Calculated properties

Compound; Symmetry; Method; Theoretical E_g^dir [eV]
TiPBr; P3m1; GW (G₀W₀@PBE); 1.918